- Co6BeSi12 (space group C2/m), element: Be: r2SCAN, harmonic root-mean-square displacement of Be along one axis at 298 K by r2SCAN 0.143 Å